formula	system	method	remark	core-level C 1s binding-energy shift (relative to C bonded to 2 H, C and Ga in gaseous GaEt3) [eV]	initial-state part of the C 1s shift (relative to C bonded to 2 H, C and Ga in gaseous GaEt3) [eV]	final-state (screening) part of the C 1s shift (relative to C bonded to 2 H, C and Ga in gaseous GaEt3) [eV]
HfO2(-111) (monoclinic, clean surface)	C atom (in C4H10Ga; bonded to 2 H, C and Ga; one of 2 alike) of the adsorbed product of the step GaEt3 → GaEt2* + Et*, coverage = 0.76/nm2	r2SCAN ΔSCF on r2SCAN+rVV10 geometries	not checked against measurements; the product may have lower forms	-0.46	0.59	-1.05